r²SCAN+rVV10 run on a-InGaZnO4 with 6.9 OH/nm², reaction O-AlCl2* + H2O → O-AlCl(OH)* + HCl (co-reactant's ligand exchange; following O-H* + AlCl3 → O-AlCl2* + HCl; the grafted Al is bonded to one O and one OH of the surface), surface cell area 1.16 nm² (remark: one patch of a glass that a learned potential made) finished: transition-state interatomic distance of the H–Cl bond made in the reaction = 1.78 Å, transition-state interatomic distance of the Al–O bond made in the reaction = 1.84 Å, R(O-H) in the transition-state geometry, bond broken = 1.07 Å, R(Al-Cl) in the transition-state geometry, bond broken = 3.00 Å, lower bound on the imaginary vibrational wavenumber of the transition state = 27 cm-1
r²SCAN+rVV10 run on clean W(110) surface, reaction Ru(PhEt)(Et-chd) → Ru(PhEt)* + Et-chd* (Ru(PhEt)(Et-chd) = (1-ethyl-1,4-cyclohexadiene)(ethylbenzene)ruthenium), 1.13 nm² surface unit cell (remark: not checked against measurements) finished: reaction energy to the adsorbed products, relative to the separated reactants = -6.32 eV
RPBE run on a single Rh adatom at an A step (with a square microfacet), with Mg in every second site of its edge, of Rh(111) (remark: the same calculation in r2SCAN+rVV10 missed its lab check on barriers; the adatom is metastable, as it's lower once it enters or rearranges the surface; the added element's arrangement is assumed) finished: diffusion barrier for hops on the terrace above the step = 0.168 eV, diffusion barrier for hopping along the lower step edge = 0.755 eV, E_hop for descent over the step (from the upper edge) = 0.993 eV, saddle-point energy for hopping down the step relative to the terrace-diffusion saddle point = 0.679 eV, step-edge exchange barrier for downward transport, referenced to the adatom at the upper edge = 0.169 eV, Ehrlich–Schwoebel barrier for exchange (step-descent saddle energy minus terrace saddle energy) = -0.144 eV
ωB97M-V//ωB97X-D3(BJ) run on gas-phase dissociative electron attachment e⁻ + Se(iPr)2 → Se(iPr) + iPr⁻ (remark: not checked against measurements) finished: 0 K thermochemical threshold energy = 2.80 eV